Simulation summary

| Formula | Space group | Case | Method | Remark | Surface energy σ [J/m2] |
|---|---|---|---|---|---|
| (2 1 3) BeBaO2 surface | I-42d, no. 122 | - | r²SCAN | perhaps lowered by a distortion | 0.26 |
| (10-12) Ta3C2 surface | P-3m1, no. 164 | - | r²SCAN | - | 2.22 |
| Cu3HfTa3O12 | R-3 | (40-41) surface | r²SCAN | perhaps lowered by a distortion | 0.10 |
| ScTiN | F-43m | (311) surface | r²SCAN | - | 1.95 |